Simulation summary

- spinel ZnFe₂O₄, neutral iron vacancy, μ_Fe at the Fe-rich limit: r²SCAN+U E_form 6.7 eV
- NiVF6 in P-1, neutral Ni vacancy, Ni-rich: r²SCAN+U E_form 4.1 eV
- Ba1 Hf1 N2 in P4/nmm, #129, neutral nitrogen vacancy, N-rich growth conditions, 2c site at fractional coordinates (0.25, 0.25, 0.68): r2SCAN meta-GGA E_form 3.6 eV
- Mo1 Pt2 in Immm, #71, neutral molybdenum vacancy, μ_Mo at the Mo-rich limit: r2SCAN meta-GGA E_form 2.4 eV
- ScPdGa in Pnma, neutral Pd vacancy, Pd-rich: r2SCAN meta-GGA E_form 2.4 eV
- O12 S3 Sc2 in R-3c, #167, neutral sulfur vacancy, μ_S at the S-rich limit: r2SCAN meta-GGA E_form 9.9 eV
- GaMo4S8 in F-43m, neutral Ga vacancy, Ga-rich: r2SCAN meta-GGA E_form 3.1 eV